First-principles data

Calculations on the reaction Mg-O-H* + InMe3 → Mg-O-InMe2* + CH4 (next cycle's ligand exchange; following O-H* + MgCp2 → O-Mg(C5H5)* + CpH and then O-Mg(C5H5)* + H2O → O-Mg(OH)* + CpH; the grafted Mg is bonded to two O and one OH of the surface) on (101) surface of α-cristobalite SiO2 with 4.9 Q³ silanols per nm² (A_cell = 1.63 nm²) with r2SCAN+rVV10 (remark: not checked against measurements; the reference surface relaxed to a lower form; the starting fragment isn't quite the equation's) yield an adsorption energy before reaction (negative if bound) of -1.15 eV, a reaction energy (from the separated reactants to the separated products) of -2.26 eV, a reaction energy (from the separated reactants to the adsorbed products, before desorption) of -2.37 eV and a desorption energy of the gaseous product of 0.11 eV.